Calculated properties

monoclinic HfO2 (space group P21/c, No. 14), Hf-site In, q = -1 by r²SCAN → distance from In to O (the 7th nearest O) 2.37 Å, stretching force constant between In and O (the 7th nearest O) 0.2 eV/Å²